First-principles data

According to r2SCAN with HSE06 band edges, a missing Tb atom in Tb3WO6(BO3) (P63, hexagonal) (remark: further charges may be stable; 4f levels left out) has a transition level above valence band (+2/+1) of 1.43 eV, a transition level below conduction band (+2/+1) of 3.43 eV, a transition level above valence band (+1/-1) of 1.51 eV, a transition level below conduction band (+1/-1) of 3.35 eV, a transition level above valence band (-2/-3) of 2.09 eV and a transition level below conduction band (-2/-3) of 2.77 eV.